Compound; Symmetry; Case; Theory; Result
Sb4MnSe8; R-3m; on the lattice of Ti4MnSe8; r2SCAN meta-GGA; net magnetic moment μ 0.34 μ_B/atom
monoclinic C8H6N2S6; P21/c; at 0.5 GPa; HSE06+D3(BJ); computed energy gap 1.06 eV